Computed values

## interstitial H atom near the interface of a HfSiO₄ layer on Si(001), 0.6 Å into the Si from interface 1, the upper (001) face of Si against HfSiO4, bonded to 1 O at charge +1, bonded to 2 Hf at charge -1, Fermi level at the VBM of Si, against H2 molecules
HSE06 results
remark: one site in one model; not checked against measurements
E_form(q = 0): 1.56 eV